Si(100)-(2×1):Cl with one Cl on each dimer atom, etch step (*Ge)2(*GeCl)SiCl → the surface without it + SiCl2(g) (SiCl2 leaving, with its neighbour's Cl; Ge in place of three of the site's Si neighbours), cell area 1.18 nm²
functional: transition-state theory on HSE06-D3(BJ)//r²SCAN+rVV10
remark: r2SCAN+rVV10 missed its lab check on barriers; for the first to leave a perfect terrace; the products lie above the transition state
log10 of the rate constant of crossing the barrier in s⁻¹ (25 °C): -50.3
log10 of the rate constant of crossing the barrier in s⁻¹ (250 °C): -22.4
log10 of the rate constant of crossing the barrier in s⁻¹ (600 °C): -7.5

α-cristobalite SiO2(101) surface with a single-silanol density of 4.9 nm⁻², reaction O-SiHCl2* + NH3 → O-SiHCl(NH2)* + HCl (co-reactant's ligand exchange; following O-H* + SiHCl3 → O-SiHCl2* + HCl; the grafted Si is bonded to one O of the surface), surface supercell of 1.63 nm²
functional: transition-state theory on r²SCAN+rVV10
remark: this method missed its lab check on barriers; the products lie above the transition state
log10 of the rate constant of crossing the barrier in s⁻¹ (from the adsorbed state, 300 °C): 7.9
log10 of the rate constant of crossing the barrier in s⁻¹ (from the adsorbed state, 400 °C): 8.6

hydrogen-passivated silicon (001) surface with 2×1 periodicity, reaction H* + H* → H2(g) (recombinative desorption) at facing atoms of two dimer rows (Ge-H and Ge-H), surface supercell of 2.36 nm²
functional: transition-state theory on r²SCAN+rVV10
remark: this method missed its lab check on barriers; the path was followed in a higher electronic state
log10 of the rate constant of crossing the barrier in s⁻¹ (400 °C): -1.2
log10 of the rate constant of crossing the barrier in s⁻¹ (600 °C): 2.2
log10 of the rate constant of crossing the barrier in s⁻¹ (800 °C): 4.3
log10 of the rate constant of crossing the barrier in s⁻¹ (1000 °C): 5.8

4H-SiC(0001) (rest of the surface covered with H), reaction CH3* + H* → CH2* + H2(g) (elimination from an adsorbed fragment; the group's H leaves with the other site's H, and its C atom bonds to that site) at two neighbouring top atoms (Si-CH3 and Si-H), simulation cell of area 0.98 nm²
functional: transition-state theory on r²SCAN+rVV10
remark: not checked against measurements
log10 of the rate constant of crossing the barrier in s⁻¹ (1100 °C): -0.5
log10 of the rate constant of crossing the barrier in s⁻¹ (1350 °C): 1.7
log10 of the rate constant of crossing the barrier in s⁻¹ (1600 °C): 3.2